DFT results

Within r²SCAN, Ca7In3N2 (Cmmm) (remark: metallic, and in good metals electrons carry most of the heat) is found to have a B/G ratio of 1.42, a longitudinal sound velocity of 5.04 km s⁻¹, a shear wave velocity of 3.03 km s⁻¹, an average sound speed v_avg of 3.35 km s⁻¹, a θD of 343 K and a glass limit of κ_lat of 0.73 W/(m K).

CrW2V3 (Cmmm) was studied in r²SCAN, where its V 3d projected DOS at the Fermi level (states/eV per V atom) equals 0.76, its W 5d projected DOS at the Fermi level (states/eV per W atom) equals 0.43 and its Cr 3d projected DOS at the Fermi level (states/eV per Cr atom) equals 0.79.